Calculated properties

Formula, Space group, System, Theory, Remark, Density of states within about 0.4 eV of the Fermi level [states/eV per atom]
WTaSe3Te, P3m1, -, r2SCAN+rVV10, doubtful, 0.428
Os, P6_3/mmc, "substitutional Pt atom, 1 in 36", PBE+rVV10L, -, 0.609
CdBe4Au3, R3, "Zn substituting for Be (13-fold site), 6.25% Zn", PBE+D3(BJ), -, 0.192
TiSnSe4, P-3m1, "Al-for-Ti substitution, under +1% of biaxial strain in the (0001) plane, 1 in 4", DFT (PBE), -, 0.237
CsCl-type RuSi, Pm-3m, "neutral B at an interstitial site, 32-atom cell", r2SCAN meta-GGA, -, 0.242
ordered Ta0.5Nb0.5C, P-6m2, -, r2SCAN meta-GGA, doubtful, 0.368
WSnS2Se2, P3m1, -, DFT-LDA, -, 0.250
ordered Zr0.25Ti0.75N, Pm-3m, "Hf-for-Zr substitution, 1 in 4", vdW-DF-cx, -, 0.420